bare Mo(110) versus amorphous Si3N4 with 4.3 NH2 and 4.3 NH per nm², initial uptake of MoCl5 after the inhibitor 1-octanethiol (100 Pa; a layer with a one-molecule gap in each cell wherever it stays), precursor at 10 Pa
functional: transition-state theory on rev-vdW-DF2//r²SCAN+rVV10 (no better than guessing on published processes)
remark: this method missed its lab check on sticking probabilities; first steps on ideal surfaces, not a film's selectivity; one patch of a glass that a learned potential made; the slab has a lower form; this approach missed its lab check on selectivity; uptake on Mo(110) is rough; uptake on Si3N4 may be too high
log10 of the uptake rate on Mo(110) over that on Si3N4 (250 °C): -5.2
log10 of the uptake rate on Mo(110) over that on Si3N4 (400 °C): -4.6